Calculated properties

With PBEsol, we obtain for the (0001) facet of LiAg3 in P63/mmc, #194 (11.7 Å thick film) a work function Φ of 4.19 eV.